First-principles data

AlFe4Y4 in C2/m, no. 12 / r²SCAN / nearest neighbours (Fe–Fe): 2.33 Å / nearest neighbours (Fe–Al): 2.53 Å / nearest neighbours (Y–Fe): 2.96 Å
GdTlPo2 in R-3m / r2SCAN+rVV10 / nearest neighbours (Gd–Po): 3.19 Å / nearest neighbours (Tl–Po): 3.47 Å
OsMnSb2O6 in P21/c, no. 14 / r2SCAN+U / nearest neighbours (Os–O): 1.98 Å / nearest neighbours (Sb–O): 2.02 Å / nearest neighbours (Mn–O): 2.16 Å
U2LaO6 in P21, no. 4 / r2SCAN+U / nearest neighbours (U–O): 2.13 Å / nearest neighbours (La–O): 2.44 Å